| Compound | Case | Functional | Remark | Result |
|---|---|---|---|---|
| m-zirconia | C_O-Sr_Zr pair, charge +1, spin 1/2, on the O site with 3 Zr at a mean 2.09 Å, about C1 symmetry, nucleus: Zr with 6 O at 2.00 to 2.30 Å and 1 C at 2.43 Å, 2.43 Å from the atom with the most spin | r²SCAN on HSE06 geometries | this charge is never the stable one; the isotropic part is numerically unsure by about 3 MHz; the isotropic part lacks core polarization; in a test radical the isotropic part was over 25% off the all-electron value | isotropic ⁹¹Zr hyperfine coupling a -23.9 MHz |
| 4H-SiC(0001), with one OH on each top Si atom | ordered monolayer of the aminosilane C10H17NSi (O-H* + R-SiMe2(NMe2) → O-SiMe2R* + HNMe2, R = phenyl), 1-molecule cell, 2.04 molecules/nm² | BEEF-vdW on rev-vdW-DF2 geometries | this kind of calculation missed its lab check; on the hexagonally stacked one of this polytype's two terraces; such changes were mostly too negative; the uncoated slab has two close forms, which differ in work function; the reference surface relaxed to a lower form | change in work function on coating (the step in the vacuum level, with no band bending) -0.35 eV |